First-principles data

| Formula | Symmetry | Theory | Remark | Energy of mixing from ZnCdTe2 and HgCdTe2 in the I-42d structure [meV/atom] |
|---|---|---|---|---|
| ordered Zn0.25Hg0.25Cd0.5Te | C2, #5 | PBEsol+D3(BJ) | doubtful: it includes the strain energy of another functional's geometry | 1.084 |